Q: What does r²SCAN give for Ag2GeS3 [Cmc21]?
A: The total magnetic moment per atom is 0.0 Bohr magnetons per atom.

Q: What does the study of a defect (r2SCAN+rVV10, along one configuration coordinate) give for Zn on Ga's site in GaSeI [I41/a]?
A: The defect luminescence FWHM at 300 K is 0.45 eV and the defect electron-phonon coupling strength (Huang-Rhys S) is 48.2.

Task: estimate the r²SCAN result for TlY2Sc6Se3S9 [P-3m1].
Answer: total magnetic moment per atom 0.0 Bohr magnetons per atom

Q: What does r2SCAN+rVV10 give for trigonal Gd2YHO3ClF [P-3m1, no. 164]?
A: The total magnetic moment per atom is 0.0 Bohr magnetons per atom.

Task: estimate the r²SCAN result for hexagonal LuGaO3 [P63cm, no. 185].
Answer: ΔEf -3.0 eV/atom

Q: What does r2SCAN+rVV10 give for Co24TaSe50 [C2/m]?
A: The modulus of rigidity is 25 GPa and the elastic modulus (E) is 65 GPa.

Task: estimate the r2SCAN+U, scaled to measurement result for lizardite (Mg3Si2O5(OH)4) [P31m, no. 157].
Answer: Mn²⁺ emission energy (r2SCAN+U) 1.62 eV

Q: What does r2SCANh give for tetragonal Ag15CuNbP15N32 [I-4, no. 82]?
A: The total magnetic moment per atom is 0.0 Bohr magnetons per atom.

Q: What does r2SCAN+U give for Mg15TiV4O20 [P21/m]?
A: The mass density is 4.07 g/cm³ and the energy relative to competing phases is 35 meV/atom.

Task: estimate the HSE result for monoclinic BEL (La2Be2O5) [C2/c, no. 15].
Answer: computed energy band gap 5.7 eV

Task: estimate the r2SCAN+rVV10 result for orthorhombic Cs2LiAlAsP [Pbam, no. 55].
Answer: atomic volume 28 Å³/atom

Q: What does DD-RSH-CAM with spin-orbit coupling give for tetragonal ordered Sn0.5Si0.5O2 [I41md, no. 109]?
A: The computed difference between the lowest direct and fundamental band gaps (E_dir − Eg) in DD-RSH-CAM is 0.00 eV.

Task: estimate the r2SCAN+rVV10 result for tetragonal KIr2B2 [I4/mmm, no. 139].
Answer: total magnetic moment per atom 0.0 Bohr magnetons per atom

Task: estimate the r²SCAN result for TaNi5PdTe2 [C2/m].
Answer: B0 104 GPa

Q: What does r²SCAN give for triclinic Nb2Mo2O11 [P-1, no. 2]?
A: The total magnetic moment per atom is 0.0 Bohr magnetons per atom.

Q: What does r²SCAN give for the (331) surface plane of blue gold (AuIn2)?
A: The surface formation energy is 0.7 J m-2.